formula	system	method	remark	quadrupole coupling C_Q of ⁷¹Ga [MHz]	field-gradient asymmetry η
low-density non-crystalline InGaZnO4 (mass density 5.53 g/cm³)	Ga atom (bonded to 4 O; 3.05 Å from the defect) at an O vacancy (charge +2; the missing O was bonded to 2 In and 1 Ga; nearest metals In at 2.4 Å, In at 2.5 Å, Ga at 2.9 Å, Ga at 3.0 Å and Zn at 3.1 Å)	r²SCAN	such values missed their lab check; a learned potential made the glass	-15.5	0.77